DFT results

According to r²SCAN, Cu(BF4)F (P2_1/c) has a mean atomic volume of 12.5 Å³ per atom.